Simulation summary

Crystal; Method; Remark; Result
Mo(C2H4)F5* on Mo(110); rev-vdW-DF2; some starts fell apart, so it may be short-lived; "nearest-neighbour distance from adsorbate Mo to surface Mo 2.64 Å; shortest adsorbate-to-substrate C–Mo bond distance 2.20 Å; shortest adsorbate-to-substrate H–Mo bond distance 2.01 Å; shortest adsorbate-to-substrate F–Mo bond distance 2.08 Å; Mo–C bond length in the adsorbate 2.68 Å; C–H bond length in the adsorbate 1.16 Å"
Mo((CH3)3CNH2)((CH3)3CN)N adsorbed on Mo/N-terminated β-Mo2N(001); rev-vdW-DF2; -; "nearest-neighbour distance from adsorbate Mo to surface Mo 2.57 Å; shortest adsorbate-to-substrate N–Mo bond distance 2.05 Å; largest C-C bond length inside the adsorbate 1.54 Å; d_max(Mo-N) within the adsorbate 2.26 Å; d_max(C-N) within the adsorbate 1.51 Å"